{"formula": "rearranged form of bare β-Si3N4(0001)", "case": "one impact of a neutral 50 eV Ar atom, incident along the normal, aimed at a point 0.1 Å from the middle of the widest gap between the top atoms, on a line that passes 0.24 Å from N 1.7 Å below the top and 1.54 Å from Si 1.9 Å below the top, slab at 0 K, depths below the host's highest atom, negative above it", "xc": "r²SCAN molecular dynamics", "remark": "one trajectory, not a mean", "distance from the projectile to the nearest atom at 0.8 fs [Å]": 3.39, "distance from the projectile to the nearest atom at 5 fs [Å]": 2.74, "distance from the projectile to the nearest atom at 9.2 fs [Å]": 2.11, "distance from the projectile to the nearest atom at 13.7 fs [Å]": 1.59, "distance from the projectile to the nearest atom at 19.3 fs [Å]": 1.48, "distance from the projectile to the nearest atom at 27.8 fs [Å]": 1.81}
{"formula": "initially clean Si(100)-p(2×2) buckled-dimer surface with F at a coverage of 13.5 × 10¹⁴ cm⁻²", "case": "one impact of a neutral 50 eV Ar atom, incidence at 55° to the normal, projectile path 1.98 Å from F raised 1.0 Å above the top and 0.81 Å from F raised 0.9 Å above the top, 0 K slab, depths from the highest atom of the host, negative above it", "xc": "r²SCAN molecular dynamics", "remark": "one trajectory, not a mean", "distance from the projectile to the nearest atom at 26.2 fs [Å]": 1.76, "distance from the projectile to the nearest atom at 30.9 fs [Å]": 1.46, "distance from the projectile to the nearest atom at 44.8 fs [Å]": 1.72, "distance from the projectile to the nearest atom at 72.6 fs [Å]": 2.72, "distance from the projectile to the nearest atom at 92.5 fs [Å]": 2.55, "distance from the projectile to the nearest atom at 122.6 fs [Å]": 3.39}